Calculated properties

PET-OMat-S (machine-learned potential) run on monoclinic Zn2Pb3S2Te3 (Cm, monoclinic) (remark: without LO-TO splitting) finished: top zone-centre optical mode = 307 cm⁻¹
PBEsol run on monoclinic Ga4InNAs4 (Cm, monoclinic) (remark: without LO-TO splitting) finished: top zone-centre optical mode = 551 cm⁻¹
MACE-MPA-0 (machine-learned potential) run on tetragonal Au3Ti2 (P4/nmm, tetragonal) (remark: without LO-TO splitting) finished: top zone-centre optical mode = 247 cm⁻¹
PET-OMat-S (machine-learned potential) run on GaAlAsSb (Pmc21) (remark: without LO-TO splitting) finished: top zone-centre optical mode = 336 cm⁻¹
r2SCAN run on Cd4ZnO5 (R3m) (remark: without LO-TO splitting) finished: top zone-centre optical mode = 551 cm⁻¹
PET-MAD-S 1.6 (machine-learned potential) run on orthorhombic GaScY (Pnma, orthorhombic) (remark: without LO-TO splitting) finished: top zone-centre optical mode = 230 cm⁻¹
MACE-MPA-0 (machine-learned potential) run on rhombohedral NbZr3C2N2 (R-3m, rhombohedral) (remark: without LO-TO splitting) finished: top zone-centre optical mode = 574 cm⁻¹
SevenNet-0 (machine-learned potential) run on MnPt2Cu6 (C2/m) (remark: not the ground state; without LO-TO splitting) finished: top zone-centre optical mode = 210 cm⁻¹
PBEsol run on tetragonal CoIr2Ru (P4/mmm, tetragonal) (remark: without LO-TO splitting) finished: top zone-centre optical mode = 272 cm⁻¹
SevenNet-0 (machine-learned potential) run on tetragonal ordered In0.6Ga0.4As0.4Sb0.6 (I-4m2, tetragonal) (remark: without LO-TO splitting) finished: top zone-centre optical mode = 201 cm⁻¹
PBEsol run on rhombohedral Ni4Sc3Y (R-3m, rhombohedral) (remark: without LO-TO splitting) finished: top zone-centre optical mode = 267 cm⁻¹
PBEsol run on tetragonal SnTiZr (P4/nmm, tetragonal) (remark: without LO-TO splitting) finished: top zone-centre optical mode = 282 cm⁻¹
PBEsol run on tetragonal Fe5Sb4 (I4/m, tetragonal) (remark: without LO-TO splitting) finished: top zone-centre optical mode = 273 cm⁻¹
PET-OMat-S (machine-learned potential) run on trigonal BeSrSbH (P3m1, trigonal) (remark: without LO-TO splitting) finished: top zone-centre optical mode = 1478 cm⁻¹
PBEsol run on Ti4RuFe3 (P4/mmm) (remark: without LO-TO splitting) finished: top zone-centre optical mode = 387 cm⁻¹
PET-MAD-S 1.6 (machine-learned potential) run on tetragonal ZnAu2At4 (I-42m, tetragonal) (remark: without LO-TO splitting) finished: top zone-centre optical mode = 153 cm⁻¹
PET-OMAD-S (machine-learned potential) run on hexagonal Sc3YMg3 (P6_3/m, hexagonal) (remark: without LO-TO splitting) finished: top zone-centre optical mode = 238 cm⁻¹
SevenNet-l3i5 (machine-learned potential) run on rhombohedral HgCs4P2 (R-3m, rhombohedral) (remark: without LO-TO splitting) finished: top zone-centre optical mode = 321 cm⁻¹
PBEsol run on tetragonal Mo5Ta3 (I4mm, tetragonal) (remark: without LO-TO splitting) finished: top zone-centre optical mode = 263 cm⁻¹
MACE-MPA-0 (machine-learned potential) run on CaZn2GaAl (Imm2) (remark: without LO-TO splitting) finished: top zone-centre optical mode = 226 cm⁻¹
PET-OMAD-S+D3(BJ) (machine-learned potential) run on monoclinic Ga3SeS2 (Cm, monoclinic) (remark: without LO-TO splitting) finished: top zone-centre optical mode = 354 cm⁻¹
SevenNet-l3i5 (machine-learned potential) run on Co2PdAl3 (P4/mmm) (remark: without LO-TO splitting) finished: top zone-centre optical mode = 341 cm⁻¹
PBEsol run on orthorhombic BiPdBaSb (Cmcm, orthorhombic) (remark: without LO-TO splitting) finished: top zone-centre optical mode = 181 cm⁻¹
SevenNet-l3i5+D3(BJ) (machine-learned potential) run on monoclinic ordered In0.75Ga0.25Se0.75S0.25 (Pm, monoclinic) (remark: without LO-TO splitting) finished: top zone-centre optical mode = 290 cm⁻¹